At the HSE06 hybrid DFT level, the (010) Cu3Co surface (#12) (film thickness 6.1 Å) (remark: doubtful: it includes the strain energy of another functional's geometry) shows a surface energy of 1.49 J/m2.
According to HSE06 hybrid DFT, the (11-20) Mg2SrP2 surface (#164) (film thickness 10.7 Å) has a surface energy of 0.93 J/m2.
At the r²SCAN+SOC level, the (001) GaZn2Ag8 surface (#12) (film thickness 12.2 Å) (remark: doubtful: it includes the strain energy of another functional's geometry) shows a surface energy of 1.14 J/m2.
According to GGA-PBEsol, the (100) surface of CaAuGa (Imm2) (9.0 Å film) has a surface energy of 1.06 J/m2.
According to SevenNet-0 (machine-learned potential), the (100) surface of Sc2Pd2Ga (Immm) (4.3 Å film) has a surface energy of 1.27 J/m2.
At the HSE06 hybrid DFT level, the (100) ZrAsS surface (#71) (film thickness 8.9 Å) (remark: doubtful: it includes the strain energy of another functional's geometry) shows a surface energy of 1.21 J/m2.
At the HSE06 hybrid DFT level, the (100) Cu3SbTe4 surface (#121) (film thickness 15.1 Å) (remark: doubtful: it includes the strain energy of another functional's geometry) shows a surface energy of 0.47 J/m2.
At the r2SCAN meta-GGA level, the (100) PbClI surface (#129) (film thickness 9.5 Å) shows a surface energy of 0.06 J/m2.
At the r²SCAN+rVV10 level, the (11-20) LaBaTe2 surface (#166) (film thickness 4.6 Å) shows a surface energy of 0.72 J/m2.
At the PET-MAD-S 1.6 (machine-learned potential) level, the (110) surface of cubic Cs2NaAlF6 (Fm-3m) (12.1 Å film) shows a surface energy of 0.44 J/m2.
According to PET-OMat-S (machine-learned potential), the (110) Fe3Mn surface (#123) (film thickness 7.8 Å) has a surface energy of 2.50 J/m2.
At the HSE06 hybrid DFT level, the (110) Ag3AuY2 surface (#99) (film thickness 5.2 Å) (remark: doubtful: it includes the strain energy of another functional's geometry) shows a surface energy of 0.97 J/m2.